First-principles data

[rev-vdW-DF2] pseudomorphic Mg/c-TaN(100) with a clean substrate surface (remark: the same calculation in r2SCAN+rVV10 missed its lab check on wetting; depends on the slab's thickness, as the crystal is unstable; a soft, vacancy-free slab, unlike the real crystal; the slab's layers can slide, which moves energies by 0.2 eV): energy per atom to add monolayer 1 from the unstrained bulk metal (negative if it wets) = -0.23 eV, energy per atom to add monolayer 2 from the unstrained bulk metal = 0.01 eV, change in surface energy from the first monolayer, against the bulk metal = -0.38 J/m², binding energy per atom of the first monolayer against free atoms (positive if bound) = 1.60 eV
[r2SCAN-D4/SMD//B3LYP-D4 with 12 explicit outer waters] aqueous ([SbF2(OH)4]⁻ + 2 H⁺)/([SbF2(OH)2]⁻ + 2 H2O) half-cell (n = 2) (remark: the method's mean absolute error on like measurements is 0.30 V): standard reduction potential vs SHE = 0.41 V
[PBEsol at r2SCAN's lattice] α-quartz O2Si in No. 154, silicon-site carbon complexed with oxygen-site nitrogen (CSi–NO), charge 0, C1 symmetry, local vibrational mode: the 3rd highest of 4, in a phonon gap (remark: its lab check passed, but had no case like this; may lie within the host's longitudinal optical band): harmonic wavenumber = 878 cm-1
[ωB97M-V/SMD//B3LYP-D4] the aqueous oxidation of the Ge-Ge bond of GeH2F-GeH3 (a cluster model of germanium) by peracetic acid, 3 further explicit waters, etchant at 1 mol/L, multistep oxidation (remark: this method missed its lab check; probably too high, as this functional overestimates saddles with a long O-O bond; ωB97M-V's barriers for Ge and SiGe are far above those from measured etch rates): gas-phase electronic part of the Gibbs energy barrier at 25 °C = 103.2 kJ/mol, continuum solvation part of the Gibbs energy barrier at 25 °C = -27.4 kJ/mol, zero-point part of the Gibbs energy barrier at 25 °C = -2.1 kJ/mol, thermal enthalpy part of the Gibbs energy barrier at 25 °C = -0.1 kJ/mol, entropic (-TΔS) part of the Gibbs energy barrier at 25 °C = 53.9 kJ/mol
[r2SCAN-D4//PBE0-D3(BJ)] gas-phase reaction Cu(acac)(OH2) → Cu(acac) + H2O, acac: acetylacetonato (remark: this method missed its lab check): bond dissociation enthalpy at 298 K = 76.3 kJ/mol
[rev-vdW-DF2] the reaction BH2N(C(CH3)(NCH3))(CH3)* → Me-amd* + BH2* on Ru(0001), Me-amd: N,N'-dimethylacetamidinate (remark: not checked against measurements): reaction energy (each species adsorbed separately) = 0.61 eV
[ωB97M-V//ωB97X-D3(BJ)] loss of CO from gas-phase Rh(CO)4⁺ to form Rh(CO)3⁺ (remark: not checked against measurements; far from the other functionals): dissociation energy at 0 K = 1.68 eV
[RPBE//rev-vdW-DF2] Ni(CH3CH(CH3)NCHCHNC(CH3)CH3)(iPr-dad) adsorbed on Ni/Si-terminated NiSi(111) precovered with 13.0 Si per nm², 1.54 nm² cell, iPr-dad: 1,4-diisopropyl-1,4-diazabutadiene (remark: the same calculation in rev-vdW-DF2 missed its lab check on clean surfaces; the surface itself rearranges; the search may have missed a lower arrangement of the layer): formation energy (against Ni(s), CH4(g), NH3(g) and H2(g)) = 19.83 eV, change in adsorption energy from the clean surface (positive if weaker) = 1.14 eV
[DFT (r2SCAN)] Al2Sc in Fd-3m, interstitial Sc, Sc-Sc dumbbell on Sc's site, oriented about ⟨1-10⟩: relaxation volume (96-site supercell) = 25.5 Å³, magnetic moment of the interstitial Sc atom = 0.27 μB
[hybrid DFT (HSE06)] La2Te5 in No. 63, r2SCAN structure, axes a < c < b (remark: without dispersion, so weakly bound layers or chains may lie too far apart): product ρλ of resistivity and mean free path (constant mean free path, along a) = 16.5 ×10⁻¹⁶ Ω m², product ρλ of resistivity and mean free path (constant mean free path, along b) = 158000 ×10⁻¹⁶ Ω m², product ρλ of resistivity and mean free path (constant mean free path, along c) = 16.5 ×10⁻¹⁶ Ω m², product ρλ of resistivity and mean free path (constant mean free path, from the conductivity's mean over directions) = 24.8 ×10⁻¹⁶ Ω m²
[LAK on r2SCAN geometries] amorphous In-Zn mixed oxide with a molar In-to-Zn ratio of 1:1, O atom (bonded to 2 In and 1 Zn at 1.93 to 2.18 Å), defect-free, quenched sample 1 (remark: such values missed their lab check; a learned potential made the glass): quadrupole coupling C_Q of ¹⁷O = -5.43 MHz
[rev-vdW-DF2] solid In(iPr-guan)(NMe2)2, molecular crystal, space group P21/c, 4 formula units per primitive cell, hypothetical packing copied from the Ga analogue (remark: this method missed its lab check on differences between like compounds; the real compound may be bridged, and far less volatile; this functional's sublimation energies depend on the pseudopotentials): static sublimation energy (no vibrations) = 116.9 kJ/mol, sublimation enthalpy at 298 K (estimated as the static energy minus 2RT) = 111.9 kJ/mol, energy to separate the crystal into unrelaxed molecules = 125.9 kJ/mol, energy change of a free molecule on relaxing from its shape in the crystal = -9.0 kJ/mol
[LAK on r2SCAN geometries] amorphous In-Ga mixed oxide with a molar In-to-Ga ratio of 1:5, In atom (neighbours O at 2.05, 2.14, 2.14, 2.15, 2.44 and 2.54 Å; nearest metal Ga at 2.94 Å; 4.66 Å from the defect) at an O vacancy (charge +1; the missing O was bonded to 3 Ga; nearest metals Ga at 1.8 Å, Ga at 2.2 Å, Ga at 2.2 Å, Ga at 2.7 Å and Ga at 3.4 Å) (remark: not checked against measurements; a learned potential made the glass; the isotropic part lacks core polarization; this form is never the stable one in HSE06): isotropic ¹¹⁵In hyperfine coupling = 115 MHz, principal ¹¹⁵In hyperfine value (smallest in size) = 110 MHz, principal ¹¹⁵In hyperfine value (middle in size) = 111 MHz, principal ¹¹⁵In hyperfine value (largest in size) = 124 MHz
[detailed balance with unit sticking on rev-vdW-DF2] SiCl3F* on Si-terminated NbSi2(10-12) (remark: this method missed its lab check on binding energies): log10 of the desorption rate constant in s⁻¹ (200 °C) = 12.5, log10 of the desorption rate constant in s⁻¹ (300 °C) = 13.1, log10 of the desorption rate constant in s⁻¹ (400 °C) = 13.4
[LAK ΔSCF on r2SCAN geometries] InGaZnO4 (amorphous, low density, 5.53 g/cm³), O atom (neighbours Ga at 1.81 Å (which has 4 O), Zn at 1.95 Å (5 O), In at 2.16 Å (5 O); 3.08 Å from the defect) at an O vacancy holding one H (charge +1; as H on metal; the missing O was bonded to 2 In, 1 Ga and 1 Zn; nearest metals Ga at 1.8 Å, In at 2.2 Å, In at 2.6 Å, Zn at 3.6 Å and Zn at 3.7 Å) (remark: not checked against measurements; a learned potential made the glass; includes a lasting rearrangement of the glass; without the cell's charged background, about 0.2 eV higher per unit of positive charge): core-level O 1s binding-energy shift (relative to its element's mean in the defect-free film) = -0.66 eV
[r2SCAN on r2SCAN+rVV10 geometries] isolated slab of 13 cation layers cleaved from bulk α-Al2O3 (corundum, R-3c) along the (10-10) plane, indexed on a 4.8 × 4.8 × 13.0 Å cell, bare (remark: not checked against measurements): surface energy (mean of both faces) = 2.4 J/m2, energy relative to the bulk α (corundum, R-3c) phase = 354.5 meV per cation, magnitude of the difference between its faces' vacuum levels = 0.00 eV